We ran PBEsol on a cluster of 4 Ru atoms on the bare AlN(101̄0) surface (most stable configuration found, no reaction with the surface) (remark: the same calculation in r2SCAN+rVV10 missed its lab check; a larger cell may hold a lower, longer shape) and found that its binding energy per atom against isolated adatoms (positive if bound) is 1.32 eV, its energy to detach one atom as an isolated adatom is 2.61 eV, its energy per atom relative to the bulk metal is 2.45 eV, its binding energy per atom against free atoms (positive if bound) is 5.32 eV and its energy to split into adsorbed clusters of 2 and 2 atoms is 1.71 eV.

We ran PBEsol on In_4 adsorbed on O-for-N substituted TiN(111) (the next N layer fully replaced by O) (most stable configuration found, no reaction with the surface) (remark: the same calculation in r2SCAN+rVV10 missed its lab check; an idealized termination) and found that its binding energy per atom against isolated adatoms (positive if bound) is -0.26 eV, its energy to detach one atom as an isolated adatom is -0.47 eV, its binding energy per atom against free atoms (positive if bound) is 2.48 eV and its energy to split into adsorbed clusters of 2 and 2 atoms is -0.52 eV.